DFT results

Formula, Space group, Functional, R at λ = 450 nm [%], R at λ = 550 nm [%], R at λ = 633 nm [%], R at λ = 650 nm [%]
MnTa3B7, Cmcm, r²SCAN, 54, 59, 62, 63
MoMnPt6, P4/mmm, r²SCAN, 63, 67, 65, 65
GaIn2Au4, Cmcm, r²SCAN, 72, 75, 76, 76
La4SiAsS2, P2/m, r2SCAN+rVV10, 30, 27, 27, 28
AgY6S4, Cmcm, r²SCAN, 32, 48, 59, 60
Co2DyB2, I4/mmm, r²SCAN, 41, 48, 51, 51
ScTaAl, P4/nmm, r²SCAN, 45, 56, 58, 59
Au3Ag2, I4/mmm, r²SCAN, 37, 87, 93, 94
In5Ni2Sr, Immm, r²SCAN, 57, 52, 57, 58
Ga7Ba2Si, P-4m2, r²SCAN, 62, 59, 59, 59
AgPt2NiSc4, R-3m, r²SCAN, 26, 37, 48, 51
Sn3Ni4Sr2Ge, P-4m2, r²SCAN, 40, 49, 59, 61
Cs3Tl2AgBr9, P-3m1, r2SCAN+rVV10, 8, 22, 23, 23
AgPd2RhSc4, R-3m, r²SCAN, 23, 45, 52, 54
Al4GaCu3La2, P-4m2, r²SCAN, 57, 53, 53, 52
In3NiBa, I4mm, r²SCAN, 51, 51, 54, 55